First-principles data

We ran r²SCAN on one added water molecule (whole or as two hydroxyls) in amorphous In-Zn oxide (In:Zn = 1:2) (at a site beside a void where it rests at charge 0 as two hydroxyls, with O bonded to Zn at 1.96 Å, Zn at 1.99 Å, In at 2.21 Å, and O bonded to Zn at 1.95 Å, Zn at 2.11 Å, Fermi level at the conduction band minimum, against water vapour) (remark: a learned potential made the glass; not checked against measurements, and a related check on crystals missed; without dispersion; one site in one model) and found that its formation energy (charge 0) is -0.96 eV.

We ran HISS on an As_O center in monoclinic hafnium(IV) oxide in P21/c (3-fold Hf-coordinated O site, mean distance 2.08 Å, total magnetic moment 1 μB for q = +2 and 0 μB for q = +1, metastable configuration for q = +1) (remark: it has rearranged away from the named sites; one charge is never the lowest (negative U)) and found that its mass-weighted displacement ΔQ between the charge states (+2/+1) is 2.25 amu^½ Å and its largest displacement of an atom between the charge states (+2/+1) is 0.16 Å.